At the PBEsol level, Ni2AlSb (P4mm, tetragonal) (remark: doubtful: it includes the strain energy of another functional's geometry) shows an E_f of -0.12 eV/atom.
According to PBEsol, La2ScAlO6 (P4/mmm, tetragonal) has an E_f of -3.43 eV/atom.
According to TPSS, Au6CTe (P-6m2) (remark: doubtful: it includes the strain energy of another functional's geometry) has an E_f of 0.81 eV/atom.
Experimentally, BaTiO3 (P4mm) has a formation enthalpy of -1659.8 kJ/mol (298 K). At the PBE level, cubic barium metatitanate shows an E_f of -3.09 eV/atom.